We ran transition-state theory on r²SCAN+rVV10 on Hf(NO3)4 adsorbed on a full inhibitor layer of (dimethylamino)trimethylsilane (bound by SiMe3(NMe2) → SiC5H14N* + ½ H2; 1.9 per nm²) on clean (0001) facet of Ru (at a gas pressure of 10 Pa, in a 1.57 nm² simulation cell) (remark: not checked against measurements; it binds more strongly between the inhibitors; the adsorbed precursor is ionized, so this holds only at about one per cell; with estimated vibrations) and found that its log₁₀ of the equilibrium fractional surface coverage of the undissociated molecule at 250 °C, reactions excluded is -9.2.